We ran r2SCAN+D3(BJ) on a 2D sheet of monoclinic V2Pt3S3Se7 (space group Cm, #8) (number of layers: 1) and found that its mean nearest-neighbour distance is 2.408 Å, its thickness t measured between outermost atomic centres is 3.496 Å, its unit-cell edge length a is 3.560 Å and its lattice parameter b is 29.71 Å.
We ran r2SCAN on a (1 0 0)-oriented monoclinic Y6BS5 surface (space group C2/m, #12) (film 9.4 angstroms in thickness) and found that its mean nearest-neighbour distance is 2.629 Å, its slab thickness between the outermost nuclei is 9.028 Å and its closest atom–atom distance is 2.484 Å.
When a (110) slab of Ta4WMo (roughly 9 Å in thickness, outermost W sites occupied by Cr) is calculated with PBEsol, the mean nearest-neighbour distance is 2.634 Å, the thickness t measured between outermost atomic centres is 6.661 Å and the nearest-neighbor distance between a substituted site and the rest of the film is 2.562 Å.
When a (1 1 0)-oriented tetragonal NbNi surface (space group P4/mmm, #123) (film 3.8 angstroms in thickness) is calculated with r2SCAN, the mean nearest-neighbour distance is 2.433 Å, the slab thickness between the outermost nuclei is 1.892 Å and the closest atom–atom distance is 2.360 Å.
We ran r2SCAN on a (1 0 1)-oriented tetragonal TaCo4Al5 surface (space group P4/mmm, #123) (film 5.6 angstroms in thickness) and found that its mean nearest-neighbour distance is 2.389 Å, its slab thickness between the outermost nuclei is 5.424 Å and its closest atom–atom distance is 2.342 Å.
When a (11-20)-oriented rhombohedral Sc4Ru2ZnGa surface (space group R-3m, #166) (film 4.6 angstroms in thickness) is calculated with r2SCAN, the mean nearest-neighbour distance is 2.579 Å, the slab thickness between the outermost nuclei is 2.608 Å and the closest atom–atom distance is 2.499 Å.
We ran r2SCAN on the (110) surface of Sr3NiAg (space group C2/m) (12.0 Å film) and found that its mean nearest-neighbour distance is 2.842 Å, its slab thickness between the outermost nuclei is 11.45 Å and its closest atom–atom distance is 2.223 Å.
We ran r2SCAN+D3(BJ) on a 2D sheet of trigonal TaNbAgS4 (space group P3m1, #156) (2L) and found that its mean nearest-neighbour distance is 2.445 Å, its thickness t measured between outermost atomic centres is 23.72 Å and its average interlayer spacing is 13.36 Å.
We ran PBEsol on a (100) slab of Ca6GaAl (thickness ≈ 13 Å, indexed as {110} in the underlying tetragonal cell, Cd substituted for the outermost Al) and found that its mean nearest-neighbour distance is 3.284 Å, its thickness t measured between outermost atomic centres is 10.61 Å and its nearest-neighbor distance between a substituted site and the rest of the film is 3.170 Å.
We ran r2SCAN on a (0 1 0)-oriented monoclinic Sc5HfN6 surface (space group C2/m, #12) (film 14.2 angstroms in thickness) and found that its mean nearest-neighbour distance is 2.173 Å, its slab thickness between the outermost nuclei is 12.49 Å and its closest atom–atom distance is 2.104 Å.
When a (1 0 1)-oriented tetragonal MgSc5Pt4 surface (space group P4/mmm, #123) (film 9.8 angstroms in thickness) is calculated with r2SCAN, the mean nearest-neighbour distance is 2.713 Å, the slab thickness between the outermost nuclei is 9.312 Å and the closest atom–atom distance is 2.634 Å.
When a (0 0 1)-oriented orthorhombic Sr2Au surface (space group Pnnm, #58) (film 6.7 angstroms in thickness) is calculated with r2SCAN, the mean nearest-neighbour distance is 3.075 Å, the slab thickness between the outermost nuclei is 4.466 Å and the closest atom–atom distance is 3.058 Å.
We ran r2SCAN on the (10-10) surface of C14 CeOs2 (space group P63/mmc) (13.8 Å film) and found that its mean nearest-neighbour distance is 2.719 Å, its slab thickness between the outermost nuclei is 12.57 Å and its closest atom–atom distance is 2.475 Å.
We ran r2SCAN on a (1 0 0)-oriented tetragonal NaLi2CrO4 surface (space group I-42m, #121) (film 12.5 angstroms in thickness) and found that its mean nearest-neighbour distance is 1.838 Å, its slab thickness between the outermost nuclei is 11.78 Å and its closest atom–atom distance is 1.657 Å.
We ran r2SCAN on a (10-10)-oriented hexagonal La3Pd2NiSn3 surface (space group P-62m, #189) (film 13.1 angstroms in thickness) and found that its mean nearest-neighbour distance is 2.868 Å, its slab thickness between the outermost nuclei is 11.76 Å and its closest atom–atom distance is 2.720 Å.
When the (110) surface of LaSc2Al3 (space group P4/mmm) (12.2 Å film) is calculated with r2SCAN, the mean nearest-neighbour distance is 2.960 Å, the slab thickness between the outermost nuclei is 10.44 Å and the closest atom–atom distance is 2.877 Å.
When a (11-20)-oriented trigonal InAl3N2As2 surface (space group P3m1, #156) (film 9.1 angstroms in thickness) is calculated with PBEsol, the mean nearest-neighbour distance is 2.099 Å, the slab thickness between the outermost nuclei is 8.605 Å and the closest atom–atom distance is 1.801 Å.
We ran r2SCAN on the (100) surface of W2Al5 (space group P4/mbm) (13.7 Å film) and found that its mean nearest-neighbour distance is 2.654 Å, its slab thickness between the outermost nuclei is 12.74 Å and its closest atom–atom distance is 2.578 Å.
When a (0 0 1)-oriented orthorhombic Mg3Pd3Ga2 surface (space group Cmcm, #63) (film 13.1 angstroms in thickness) is calculated with r2SCAN, the mean nearest-neighbour distance is 2.571 Å, the slab thickness between the outermost nuclei is 11.32 Å and the closest atom–atom distance is 2.492 Å.
When a (1 1 0)-oriented orthorhombic Ti3Sn surface (space group Cmcm, #63) (film 15.0 angstroms in thickness) is calculated with r2SCAN, the mean nearest-neighbour distance is 2.766 Å, the slab thickness between the outermost nuclei is 13.57 Å and the closest atom–atom distance is 2.630 Å.
We ran r2SCAN on a (0 0 1)-oriented orthorhombic V11Fe surface (space group Immm, #71) (film 12.4 angstroms in thickness) and found that its mean nearest-neighbour distance is 2.476 Å, its slab thickness between the outermost nuclei is 10.26 Å and its closest atom–atom distance is 2.407 Å.
When a (0 0 1)-oriented tetragonal cesium superoxide surface (film 7.1 angstroms in thickness) is calculated with r2SCAN, the mean nearest-neighbour distance is 1.853 Å, the slab thickness between the outermost nuclei is 4.764 Å and the closest atom–atom distance is 1.345 Å.
We ran PBEsol on a (1 1 0)-oriented orthorhombic LaY3In2 surface (space group Pmc21, #26) (film 9.3 angstroms in thickness) and found that its mean nearest-neighbour distance is 3.080 Å, its slab thickness between the outermost nuclei is 7.665 Å and its closest atom–atom distance is 2.984 Å.
We ran r2SCAN on a (1 1 0)-oriented tetragonal Nb5Cu surface (space group P4/mmm, #123) (film 4.7 angstroms in thickness) and found that its mean nearest-neighbour distance is 2.615 Å, its slab thickness between the outermost nuclei is 2.517 Å and its closest atom–atom distance is 2.578 Å.
When a (1 0 1)-oriented tetragonal Mg2Au3Bi surface (space group P4/mmm, #123) (film 9.5 angstroms in thickness) is calculated with r2SCAN, the mean nearest-neighbour distance is 2.776 Å, the slab thickness between the outermost nuclei is 8.027 Å and the closest atom–atom distance is 2.691 Å.
When a (11-20)-oriented rhombohedral Ag3Al4 surface (space group R-3m, #166) (film 4.4 angstroms in thickness) is calculated with r2SCAN (remark: doubtful: the cells may differ in a second way, such as a distortion that only some of them made, so their differences needn't come from the stated change), the mean nearest-neighbour distance is 2.589 Å and the closest atom–atom distance is 2.573 Å.
When a (1 0 0)-oriented monoclinic BaPt2AsSb surface (space group P21/m, #11) (film 9.4 angstroms in thickness) is calculated with r2SCAN, the mean nearest-neighbour distance is 2.719 Å, the slab thickness between the outermost nuclei is 7.705 Å and the closest atom–atom distance is 2.449 Å.
When the (110) surface of Zr2Pd2AlSb (space group I-42d) (6.6 Å film) is calculated with PBEsol, the mean nearest-neighbour distance is 2.603 Å, the slab thickness between the outermost nuclei is 4.662 Å and the closest atom–atom distance is 2.530 Å.
We ran r2SCAN+rVV10 on a 2D sheet of monoclinic SnGeSb4Te8 (space group C2/m, #12) (number of layers: 1) and found that its mean nearest-neighbour distance is 3.001 Å, its thickness t measured between outermost atomic centres is 10.98 Å, its unit-cell edge length a is 4.285 Å and its lattice parameter b is 7.441 Å.
We ran r2SCAN on the (10-10) surface of HfTa2Nb2 (space group R-3m) (10.9 Å film) and found that its mean nearest-neighbour distance is 2.702 Å, its slab thickness between the outermost nuclei is 9.479 Å and its closest atom–atom distance is 2.330 Å.
We ran PBEsol on a (10-10) film of TaW6 (about 10 Å thick ({541} on the underlying cubic axes), with Mo for the outermost W) and found that its mean nearest-neighbour distance is 2.647 Å, its thickness t measured between outermost atomic centres is 9.364 Å and its nearest-neighbor distance between a substituted site and the rest of the film is 2.511 Å.
When a (0 0 1)-oriented rutile vanadium dioxide surface (film 5.6 angstroms in thickness) is calculated with r2SCAN, the mean nearest-neighbour distance is 1.777 Å, the slab thickness between the outermost nuclei is 4.406 Å and the closest atom–atom distance is 1.753 Å.